Computed values

freestanding (011)-oriented Hf0.5Zr0.5O2 thin film 8 cation layers thick, cut from the ferroelectric orthorhombic Pca2_1 phase, polar axis c, Hf and Zr in alternate planes, at +1.5% biaxial strain, bare / LDA on r2SCAN+rVV10 geometries (remark: not checked against measurements; includes the effect of the field from its faces' net charge; it may have no barrier to the lower form; only metastable) / surface excess energy per unit area, averaged over both sides and referenced to the equally strained crystal: 1.993 J/m² / energy above the unstrained bulk P21/c phase: 681.0 meV per cation
Al3Ti (space group I4/mmm), randomly placed interstitial C atoms, D022 structure, 6.2 per 100 lattice sites / r2SCAN on PBEsol geometries / N(EF): 0.31 states/(eV atom)